Simulation summary

r2SCAN predicts that a slab model of the (100) surface of HfCuSi2 (hafnium copper silicide) (roughly 7 Å in thickness, outermost Cu sites occupied by Ag) has a work function of 4.52 eV.

EAM (force field) gives the Ti-Ta-W-Al compound TiTaWAl (F-43m) a longitudinal speed of sound in a polycrystal of 4.575 km/s, a transverse speed of sound in a polycrystal of 2.115 km/s and an elastic Debye temperature of 272.0 K.